formula, space group, system, method, remark, result
GaN (gallium(III) nitride), -, "substitutional Cr impurity at the Ga site (Cr(Ga)), net magnetization 2 μB (q = +1), 3 μB (q = 0)", HSE06, "such barriers missed their lab check, and real ones can be far lower", "Marcus electron-capture barrier, q = +1 0.06 eV; classical activation energy for hole capture at charge 0, from the CC diagram 0.64 eV; Marcus barrier for hole capture in charge state 0 0.51 eV"
monoclinic gallium(III) oxide, -, "Ga monovacancy (V(Ga)), Ga site, CN = 4 (O), d_avg = 1.84 Å, M = 1 μB (q = 0), 2 μB (q = -1), metastable at q = 0", HSE06, "one charge is never the lowest (negative U); may be a broken-symmetry spin state; the carrier changes its orbital on the way; the host also self-traps holes; such barriers missed their lab check, and real ones can be far lower", Marcus barrier for hole capture in charge state -1 0.00 eV
monoclinic hafnia, -, "substitutional C impurity at the O site (C(O)), O site in a shell of 4 Hf, mean radius 2.20 Å, charge states 0 and -1 with net moments of 0 μB and 1 μB respectively", HSE06, "one charge is never the lowest (negative U); a lower electronic state was found; other motions may carry the capture; the carrier changes its orbital on the way; one vibration describes it poorly; the host also self-traps holes; from an extrapolated curve; such barriers missed their lab check, and real ones can be far lower", Marcus barrier for hole capture in charge state -1 0.00 eV
α-quartz silicon dioxide, -, "P-vacancy pair (P(Si)–V(O)), net magnetization 0 μB (q = +3), 1 μB (q = +2), metastable geometry for q = +2", HSE06, "it has rearranged away from the named sites; the pair isn't bound at some charges; an unsure charge correction; other motions may carry the capture; the carrier changes its orbital on the way; such barriers missed their lab check, and real ones can be far lower", "Marcus electron-capture barrier, q = +3 0.67 eV"
diamond cubic Si, Fd-3m, "vacancy of Si next to interstitial Cl, net spin 0 μB at charge +1 and 1 μB at charge 0", DD-r²SCAN, "may be a broken-symmetry spin state; such barriers missed their lab check, and real ones can be far lower", Marcus barrier for hole capture in charge state 0 0.38 eV
β-silicon nitride, "P6_3/m, no. 176", "interstitial Fe (Fe(i)), net magnetization 2 μB (q = 0), 3 μB (q = -1), metastable geometry for q = 0", HSE06, "a lower electronic state was found; other motions may carry the capture; such barriers missed their lab check, and real ones can be far lower", "Marcus electron-capture barrier, q = 0 1.12 eV"
InGaZnO4, P2/m, "Re on Ga's site, with its cations ordered, net spin 0 μB at charge +4 and 1 μB at charge +3", HISS, "an unsure charge correction; the carrier changes its orbital on the way; such barriers missed their lab check, and real ones can be far lower", "Marcus electron-capture barrier, q = +4 0.92 eV; classical activation energy for hole capture at charge +3, from the CC diagram 0.01 eV; Marcus barrier for hole capture in charge state +3 0.01 eV"
monoclinic zirconium dioxide, -, "substitutional Al impurity at the Zr site (Al(Zr)), net magnetization 1 μB (q = 0), 0 μB (q = -1)", DD-r²SCAN, "the same atoms are lower as another defect; from an extrapolated curve; such barriers missed their lab check, and real ones can be far lower", "Marcus electron-capture barrier, q = 0 1.79 eV"
4H-SiC, P63mc, "Cr on Si's site, on the quasi-cubic site of Si, net spin 2 μB at charge 0 and 3 μB at charge -1", HISS, "such barriers missed their lab check, and real ones can be far lower", "Marcus electron-capture barrier, q = 0 0.35 eV; Marcus barrier for hole capture in charge state -1 2.14 eV"
InP (indium(III) phosphide), -, "substitutional Au impurity at the In site (Au(In)), net magnetization 2 μB (q = 0), 1 μB (q = -1)", HSE06, "the spin is unsure; such barriers missed their lab check, and real ones can be far lower", "Marcus electron-capture barrier, q = 0 0.98 eV; Marcus barrier for hole capture in charge state -1 0.20 eV"
zinc-blende SiGe, F-43m, "Cd on Si's site, an ordered alloy, net spin 2 μB at charge 0 and 1 μB at charge -1", HISS, "the spin is unsure; such barriers missed their lab check, and real ones can be far lower", "Marcus electron-capture barrier, q = 0 1.17 eV; Marcus barrier for hole capture in charge state -1 0.11 eV"
bixbyite indium(III) oxide, -, "substitutional vanadium impurity at the In site, In site in a shell of 6 O, mean radius 2.19 Å, charge states +1 and 0 with net moments of 1 μB and 2 μB respectively", HISS, "the carrier changes its orbital on the way; the host also self-traps holes; such barriers missed their lab check, and real ones can be far lower", Marcus barrier for hole capture in charge state 0 0.24 eV
A-type lanthana, -, "La monovacancy (V(La)), net magnetization 0 μB (q = -1), 1 μB (q = -2), metastable geometry for q = -2", DD-r²SCAN, "a lower electronic state was found; one charge is never the lowest (negative U); the carrier changes its orbital on the way; one vibration describes it poorly; such barriers missed their lab check, and real ones can be far lower", "Marcus electron-capture barrier, q = -1 0.02 eV"
AlN (aluminum nitride), -, "Al monovacancy (V(Al)), net magnetization 3 μB (q = 0), 2 μB (q = -1)", DD-r²SCAN, "such barriers missed their lab check, and real ones can be far lower", Marcus barrier for hole capture in charge state -1 1.14 eV
GaAs (gallium(III) arsenide), -, "substitutional P impurity at the Ga site (P(Ga)), net magnetization 1 μB (q = +1), 0 μB (q = 0), metastable geometry for q = 0", HISS, "the same atoms are lower as another defect; such barriers missed their lab check, and real ones can be far lower", "Marcus electron-capture barrier, q = +1 0.20 eV; Marcus barrier for hole capture in charge state 0 1.95 eV"
cubic BAs, F-43m, "Co on B's site, net spin 2 μB at charge 0 and 3 μB at charge -1", r2SCAN, "such barriers missed their lab check, and real ones can be far lower", Marcus barrier for hole capture in charge state -1 0.34 eV